DFT results

| compound | symmetry | system | theory | remark | result |
|---|---|---|---|---|---|
| MgScAu₄Zn₂ | R-3m | Mg_Zn× defect, 32-atom cell | PBEsol | - | density of states within about 0.4 eV of the Fermi level 0.348 states/eV per atom |
| TiNb2Si2 | P4/mbm | In substituting for Si, 1 in 12 | r²SCAN+SOC | - | density of states within about 0.4 eV of the Fermi level 0.324 states/eV per atom |
| Ru₂ZnO₆ | P4₂/mnm | Mo_Ru defect, 1 in 8 | LDA | doubtful: the average over energy may be far from the value at the Fermi level itself, and can even change the other way | density of states within about 0.4 eV of the Fermi level 0.538 states/eV per atom |
| Ti₃InS₆ | P-3m1 | V_S× defect (site 2 of 3), 30-atom cell | vdW-DF-C09 | - | density of states within about 0.4 eV of the Fermi level 0.533 states/eV per atom |
| Pd₂AgSn₄ | R-3m | As_Sn defect (10-fold site), 1 in 16 | r2SCAN | - | density of states within about 0.4 eV of the Fermi level 0.368 states/eV per atom |
| Sc₂Ti₂N₃ | P-1 | O_N defect (next to 4 Sc and 2 Ti), 1 in 15 | r²SCAN+D3(BJ)-ATM | - | density of states within about 0.4 eV of the Fermi level 0.395 states/eV per atom |
| W₂ReO₉ | Cmmm | - | AM05 | - | density of states within about 0.4 eV of the Fermi level 0.152 states/eV per atom |
| IrCoPbO₆ | P312 | Coᵢ× defect, 27-atom cell | vdW-DF2 | doubtful: the cells may be in different spin or electronic states, so their differences needn't come from the stated change | density of states within about 0.4 eV of the Fermi level 0.515 states/eV per atom |
| Ru2FeAl | R-3m | Hf substituting for Fe, 1 in 8 | vdW-DF2 | - | density of states within about 0.4 eV of the Fermi level 0.735 states/eV per atom; spin polarisation near the Fermi level 2.29 %; net spin moment of the cell 3.002 μB; largest spin moment on one atom 2.522 μB |
| Ba2MgCu2 | P4/mbm | - | r2SCAN | - | density of states within about 0.4 eV of the Fermi level 0.673 states/eV per atom |
| Zr₆RuBi₂ | P31m | - | r2SCAN | - | density of states within about 0.4 eV of the Fermi level 0.856 states/eV per atom |
| InSn₃Te₄ | P4/mmm | Ga_Sn defect (site 1 of 2), 1 in 12 | HSE06 | - | density of states within about 0.4 eV of the Fermi level 0.228 states/eV per atom |
| InAuAs₂ | C2/m | V_As× defect, 36-atom cell | PBEsol | - | density of states within about 0.4 eV of the Fermi level 0.303 states/eV per atom |
| La3Zn8In3 | C2/m | Pb substituting for In (8-fold site), 1 in 6 | LDA | - | density of states within about 0.4 eV of the Fermi level 0.509 states/eV per atom |
| Co₂AgAl₂ | R3m | - | r2SCAN | - | density of states within about 0.4 eV of the Fermi level 0.542 states/eV per atom; spin polarisation near the Fermi level -38.47 %; largest spin moment on one atom 1.637 μB |
| Mg₃IrAu₂ | P4/mmm | - | r2SCAN | - | density of states within about 0.4 eV of the Fermi level 0.281 states/eV per atom |
| Sr2Au4Ge3Sb | C222 | Ca substituting for Sr, 1 in 6 | SOGGA | - | density of states within about 0.4 eV of the Fermi level 0.377 states/eV per atom |
| NbCo₂Cu | Fm-3m | Co_Nb× defect, 32-atom cell | r2SCAN | doubtful | density of states within about 0.4 eV of the Fermi level 0.697 states/eV per atom; spin polarisation near the Fermi level -7.76 %; net spin moment of the cell 2.921 μB; largest spin moment on one atom 2.164 μB |
| YRu₄P₂ | P4₂/mnm | Os_Ru defect, 1 in 16 | HSE12 | - | density of states within about 0.4 eV of the Fermi level 0.444 states/eV per atom |
| Eu₂ZnCu₃Ga₄ | Cm | - | PBEsol | - | density of states within about 0.4 eV of the Fermi level 1.677 states/eV per atom; spin polarisation near the Fermi level 71.34 %; largest spin moment on one atom 6.699 μB; energy of mixing from EuCu2Ga2 and EuZn2Ga2 in the P4/nmm structure -0.922 meV/atom |
| Nb2Se3Te | P-6m2 | As substituting for Te, 1 in 6 | EV93 | - | density of states within about 0.4 eV of the Fermi level 0.770 states/eV per atom |
| Ir₇Ga | Fm-3m | Al_Ga defect, 1 in 4 | PBEsol | - | density of states within about 0.4 eV of the Fermi level 0.839 states/eV per atom |
| Hf₄Ti₃CN₆ | R3m | - | v2-sregTM | - | density of states within about 0.4 eV of the Fermi level 0.343 states/eV per atom |
| L12 Au₃Cu | - | - | r²SCAN+rVV10 | - | density of states within about 0.4 eV of the Fermi level 0.280 states/eV per atom |